Computed values

Calculations on argyrodite-type Ag₇AsS₆ (on the r2SCAN structure) with G0W0 from r2SCAN, plus r2SCAN's shift by spin-orbit coupling yield a calculated minimum direct band gap of 1.63 eV.